DFT-HSE06 predicts that vanadium replacing Ti in orthorhombic Zr2TiGeO8 [C222] (sublattice concentration 1/4) (remark: doubtful: it includes the strain energy of another functional's geometry) has a substitution energy of 2.0 eV. SG4 predicts that Hf replacing Zr in hexagonal ZrAgCu [P-6m2] (sublattice concentration 1/12) (remark: doubtful: it includes the strain energy of another functional's geometry) has a substitution energy of 0.1 eV. DFT-PBEsol predicts that Ga replacing Zn in monoclinic CaRhZn [C2/m] (sublattice concentration 1/12) (remark: doubtful: it relaxed to a cell whose proportions differ from the given one's by over 8%) has a substitution energy of -0.6 eV. r²SCAN+SOC gives As substituting for Si (site 2 of 2) in Pd2Si [P31m] (1 in 9) (remark: doubtful: it includes the strain energy of another functional's geometry) a substitution energy of 0.6 eV. r²SCAN+D3(BJ) predicts that Au substituting for Te in hexagonal GaTe [P63/mmc] (1 in 16) has a substitution energy of 1.9 eV. DFT-PBEsol predicts that Ga replacing In (site 2 of 2) in rhombohedral In2Al3PAs4 [R3m] (sublattice concentration 1/8) has a substitution energy of -0.4 eV. DFT-r2SCAN predicts that Se substituting for Zn in chalcopyrite ZnSiAs2 [I-42d] (1 in 10) has a substitution energy of 2.8 eV. DFT-PBEsol predicts that Pb replacing Al (site 3 of 3) in tetragonal InGaAl2P4 [P-4m2] (sublattice concentration 1/8) (remark: doubtful) has a substitution energy of 2.4 eV. DFT-HSE06 gives Cr replacing P in orthorhombic Ag3PSe4 [Pmn21] (sublattice concentration 1/4) (remark: doubtful: it includes the strain energy of another functional's geometry) a substitution energy of 0.5 eV. r²SCAN+SOC gives Pb replacing Ag in tetragonal Ti2Ag [I4/mmm] (sublattice concentration 1/9) a substitution energy of 0.1 eV. DFT-PBEsol gives In replacing Mo in monoclinic WMoO4 [C2/m] (sublattice concentration 1/6) a substitution energy of 2.4 eV. DFT-PBEsol predicts that Se replacing Te (4-fold site) in rhombohedral Rh3Te8 [R-3] (sublattice concentration 1/24) has a substitution energy of 0.2 eV. DFT (LDA) gives S replacing P (3-fold site) in monoclinic CsCdInP2 [C2/m] (sublattice concentration 1/12) (remark: doubtful: it includes the strain energy of another functional's geometry) a substitution energy of -0.9 eV. DFT-PBEsol predicts that P replacing O (site 6 of 6) in monoclinic Ca2LaNbO6 [Pc] (sublattice concentration 1/24) has a substitution energy of 6.7 eV. r²SCAN+SOC gives Hg substituting for Al (site 1 of 3) in MgLa2Zn3Al4 [C222] (1 in 12) (remark: doubtful: it includes the strain energy of another functional's geometry) a substitution energy of 0.2 eV. DFT-PBEsol gives Al replacing Hg (site 1 of 2) in triclinic CdHgSe2 [P1] (sublattice concentration 1/8) a substitution energy of -0.9 eV.